First-principles data

Task: estimate the transition-state theory on r²SCAN+rVV10 result for the reaction O-W(NtBu)2(NMe2)* → O-WH(NtBu)2* + MeN=CH2 (β-hydride elimination; following O-H* + W(NtBu)2(NMe2)2 → O-W(NtBu)2(NMe2)* + HNMe2; the grafted W is bonded to one O of the surface) on SiO₂(101) (α-cristobalite, 4.9 single silanols/nm²) (1.63 nm² cell) (remark: not checked against measurements).
Answer: log₁₀ k at 100 °C (barrier crossing, k in s⁻¹) -17.2, log₁₀ k at 200 °C (barrier crossing, k in s⁻¹) -10.9, log₁₀ k at 300 °C (barrier crossing, k in s⁻¹) -6.8 and log₁₀ k at 400 °C (barrier crossing, k in s⁻¹) -3.9

Q: What does transition-state theory on r²SCAN+rVV10 give for the reaction N-H* + AlH3(NEtMe2) → N-AlH2(NEtMe2)* + H2 (first ligand exchange) on β-Si₃N₄(0001) with respective NH₂ and NH surface densities of 6.0 and 6.0 nm⁻² (1.50 nm² cell) (remark: this method missed its lab check on barriers)?
A: The log10 k for the surface reaction of the adsorbed reactant (k in s⁻¹, 100 °C) is 0.2, the log10 k for the surface reaction of the adsorbed reactant (k in s⁻¹, 200 °C) is 2.9, the log10 k for the surface reaction of the adsorbed reactant (k in s⁻¹, 300 °C) is 4.7 and the log10 k for the surface reaction of the adsorbed reactant (k in s⁻¹, 400 °C) is 5.9.

Task: estimate the transition-state theory on HSE06-D3(BJ)//r²SCAN+rVV10 with a ωB97M-V cluster correction result for the etch step (*Si)SiF3 + Cl(g) → *Si• + SiClF3(g) (Cl• breaking the last Si-Si back bond; once the site has reacted with 2 F2) on dimer-reconstructed Si(100)-(2×1) surface with each dimer atom capped by one F (1.18 nm² cell) (remark: r2SCAN+rVV10 missed its lab check on barriers; a barrierless path may exist; its electronic state is in doubt; semilocal DFT tends to lower or remove radicals' barriers).
Answer: log10 k (k in s⁻¹) at 25 °C, starting from the adsorbed state 4.9

Q: What does transition-state theory on HSE06-D3(BJ)//r²SCAN+rVV10 give for the reaction O-H* + TiCl4 → O-TiCl3* + HCl (first ligand exchange) on chlorinated alpha-Al₂O₃(0001), terminal Cl at 5.1 per nm² and bridging OH at 5.1 per nm² (1.37 nm² cell) (remark: r2SCAN+rVV10 missed its lab check on barriers)?
A: The log10 k for the surface reaction of the adsorbed reactant (k in s⁻¹, 300 °C) is -2.5 and the log10 k for the surface reaction of the adsorbed reactant (k in s⁻¹, 400 °C) is -0.1.

Q: What does transition-state theory on rev-vdW-DF2//r²SCAN+rVV10 give for the reaction Ge-H* + InMe3 → Ge-Me* + InHMe2 (ligand's swap with surface hydrogen) on Ge(100)-(2×1), with one H on each dimer atom (1.28 nm² cell) (remark: not checked against measurements)?
A: The log10 k (s⁻¹) for barrier crossing from the adsorbed state, 300 °C is 2.7 and the log10 k (s⁻¹) for barrier crossing from the adsorbed state, 400 °C is 4.1.

Q: What does transition-state theory on rev-vdW-DF2//r²SCAN+rVV10 give for the reaction SnH3* → SnH2* + H* (decomposition of an adsorbed fragment; the group's H moves to a surface Si atom that is three or more bonds from its site, and its Sn atom bonds to a surface Si atom that is two bonds from its site) at the two atoms of one dimer (Si-SnH3 and Si-H) on otherwise clean Si₀.₅Ge₀.₅(001)(2×1) of an unrelaxed epilayer lattice-locked to silicon, −2.0% biaxial strain (2.36 nm² cell) (remark: r2SCAN+rVV10 missed its lab check on barriers; a state with two lone dangling bonds may have a lower, spin-polarized form; one random arrangement of the alloy)?
A: The log10 k (k in s⁻¹) at 400 °C is 10.5, the log10 k (k in s⁻¹) at 600 °C is 11.0, the log10 k (k in s⁻¹) at 800 °C is 11.2 and the log10 k (k in s⁻¹) at 1000 °C is 11.4.

Task: estimate the transition-state theory on r²SCAN+rVV10 result for the reaction Al(CH3)2* → AlCH3* + CH3* (decomposition of an adsorbed fragment; the group's CH3 moves to a surface Ga atom that is two bonds from its site, and its Al atom bonds to a surface As atom that is bonded to its site) at a threefold atom at the trench's edge and the dimer atom that it bears (Ga-CH3 and As-Al(CH3)2) on GaAs (001) (beta2(2x4) reconstruction, otherwise clean) (2.55 nm² cell) (remark: this method missed its lab check on barriers; the surface rearranged as it relaxed).
Answer: log10 k (k in s⁻¹) at 400 °C 4.3, log10 k (k in s⁻¹) at 550 °C 5.8 and log10 k (k in s⁻¹) at 700 °C 6.8